DFT results

Hf2N4Zr (No. 63) was studied in r²SCAN+rVV10, where its heat of formation equals -1.93 eV atom⁻¹.
Within r²SCAN, bcc bismuth is found to have a shear modulus μ of 16 GPa and a modulus of elasticity of 44 GPa. When Bi (R-3m) is measured, the shear modulus is 12 GPa (cast). When Bi (rhombohedral, R-3m) is measured, the Young's modulus is 32 GPa.